Calculated properties

Q: What does r2SCAN give for BaAlRhO4 (P21/m)?
A: The volume is 13 Å³/atom.

Task: estimate the r²SCAN+U result for InAl2TiO6 (P-1).
Answer: formation energy per atom -2.9 eV/atom

Q: What does r²SCAN+rVV10 give for Mn2VSbTe2 (Cmcm)?
A: The formation energy per atom is -0.4 eV/atom.

Q: What does r2SCAN give for half-Heusler ZrCoAs?
A: The volume is 16 Å³/atom.

Q: What does r2SCAN give for CaB2SeO6 (P21/c) (spin polarization neglected)?
A: The ρ is 3.30 g/cm3 and the cohesive energy (E_coh) is 5.70 eV/atom.

Q: What does r2SCAN give for the (511) facet of FeNi2Pt2 (Cmmm)?
A: The surface formation energy is 1.9 J/m2.

Task: estimate the r2SCAN result for NaFeSe2 (Fddd).
Answer: incompressibility 23 GPa

Task: estimate the r2SCAN result for CaAs2P (P-1).
Answer: incompressibility 48 GPa

Q: What does r2SCAN give for SrFeCuAs2 (P3m1)?
A: The formation energy per atom is -0.6 eV/atom.

Q: What does r2SCAN give for the (20-1) surface of Na2CoAlO4 (P2/m) (no spin)?
A: The surface formation energy is 1.5 J/m2.

Q: What does r²SCAN+rVV10 give for AgZnAs (F-43m)?
A: The volume is 19 Å³/atom.

Q: What does HSE06 give for chalcopyrite LiInTe2?
A: The formation energy per atom is -0.8 eV/atom.

Q: What does r2SCAN give for MgFe3Al2 (P-3m1)?
A: The ρ is 4.93 g/cm3, the E_hull (compound itself excluded from the hull) is 162 meV atom⁻¹, the cohesive energy (E_coh) is 3.85 eV/atom and the DOS at the Fermi level is 0.46 per eV per atom.

Q: What does r²SCANh give for rhombohedral double perovskite Sr2CrOsO6?
A: The Eg (r2SCANh) is 2.01 eV and the difference between the direct and fundamental band gaps (r2SCANh) is 0.52 eV.

Task: estimate the derived from r²SCAN and from diffusion Monte Carlo on cohesion (with LDA's fixed nodes) result for NaLiB4O7 (Fdd2).
Answer: DMC cohesive energy density 0.673 eV/Å³

Task: estimate the r²SCAN+U result for Li2VO2 (P-3m1).
Answer: formation energy per atom -2.1 eV/atom

Q: What does r2SCAN give for Sr3Nb2CS4 (P2/c)?
A: The formation energy per atom is -1.8 eV/atom.

Task: estimate the r2SCAN result for SrMg3In (C2/m).
Answer: formation energy per atom -0.2 eV/atom

Q: What does r2SCAN give for Sc2TiO5 (Cm)?
A: The formation energy per atom is -3.6 eV/atom.

Q: What does r²SCAN+U give for CuZnNiO3 (Cm)?
A: The formation energy per atom is -1.2 eV/atom.

Task: estimate the PBEsol result for Ti2Mn4SnGe (P4/mmm).
Answer: ρ 8.09 g/cm3, E_hull (compound itself excluded from the hull) 83 meV atom⁻¹ and DOS at the Fermi level 0.79 per eV per atom

Task: estimate the r2SCAN result for Zr5Ge4 (P41212).
Answer: formation energy per atom -0.9 eV/atom

Q: What does r²SCAN+rVV10 give for V2FeCo (Fm-3m)?
A: The formation energy per atom is -0.1 eV/atom.

Q: What does r²SCAN+rVV10 give for AgAu2BiO (Imma)?
A: The magnetization M is 0.0 μB per atom.

Q: What does r2SCAN give for RhSCl (R-3m)?
A: The incompressibility is 30 GPa.

Task: estimate the r2SCAN result for MnFeAl3Si (P42/mnm) (spin polarization neglected).
Answer: formation energy per atom -0.2 eV/atom

Task: estimate the r²SCAN+U result for Cu2NiO3 (P-1).
Answer: volume 10 Å³/atom

Task: estimate the r2SCAN result for BaMn3S4 (Pma2).
Answer: ρ 3.53 g/cm3 and cohesive energy (E_coh) 4.35 eV/atom

Task: estimate the r2SCAN result for LaMgTiN3 (Pnma).
Answer: ρ 4.72 g/cm3, E_hull (compound itself excluded from the hull) 190 meV atom⁻¹ and cohesive energy (E_coh) 5.48 eV/atom

Task: estimate the r2SCAN result for the (11-2) surface of Li4Be3O5 (C2) (remark: may be polar).
Answer: surface formation energy 0.9 J/m2

Task: estimate the r2SCAN result for TaMn2AlC2 (P63/mmc).
Answer: formation energy per atom -0.3 eV/atom

Q: What does r²SCAN+rVV10 give for CF4 (C2/c)?
A: The formation energy per atom is -2.0 eV/atom.